compound  system  theory  remark  result
bare α-quartz SiO2(0001), closed by siloxane bridges  etch step (*O)4Si + HF(g) + NH3(g) → (*O)3SiF + *OH + NH3(g) (HF breaking the Si-O back bond, with NH3 as the proton's relay), periodic slab with a lateral area of 1.44 nm²  r2SCAN+rVV10  -  zero-point vibrational energy (ZPVE) correction to the coadsorption energy of the two unreacted molecules 0.15 eV
Si(100)(2×1)-H, one H atop each dimer atom  etch step (*Ge)2(*GeH)SiF + HF(g) + H2O(g) → (*Ge)2SiF2 + *GeH2 + H2O(g) (HF breaking the Si-Ge dimer bond, with H2O as the proton's relay; Ge in place of three of the site's Si neighbours), lateral cell area of 1.18 nm²  r2SCAN+rVV10  -  zero-point contribution to E_coads of both molecules before reaction 0.17 eV; zero-point energy correction to the reaction energy, from separated reactants to separated products 0.03 eV
amorphous HfO2 with 6.7 F per nm²  etch step *HfF4 + *O + HF(g) + H2O(g) → *HfF4-F + *O-H + H2O(g) (HF splitting its H-F bond over HfF4 and O, with H2O as the proton's relay), at a site where one Hf atom starts bonded to O at 1.96, O at 2.03, O at 2.03, F at 2.16, F at 2.18, F at 2.25, F at 2.43 Å, 1.19 nm² cell  r2SCAN+rVV10  one patch of a glass that a learned potential made; one site of one small amorphous model; the surface is metastable, as it has a lower form  zero-point contribution to E_coads of both molecules before reaction 0.17 eV